First-principles data

At the r2SCAN+rVV10 level, a shorted metal-ferroelectric-metal structure of Pca2_1 Hf0.5Zr0.5O2(001) with Mo(110) as top and bottom electrodes (8 cation planes thick, ordered alloy, bcc Mo strained to fit the film, abrupt single-domain model, polarization counted from cubic fluorite, with 1/6 O added for each outermost cation at its top interface, polarized toward the top interface, at the interface that the polarization points toward) (remark: not checked against measurements) shows an areal density of contacts from the film's Hf to the electrode's Mo of 15.1 per nm², a shortest length of contacts from the film's Hf to the electrode's Mo of 2.89 Å and a mean length of contacts from the film's Hf to the electrode's Mo of 3.36 Å.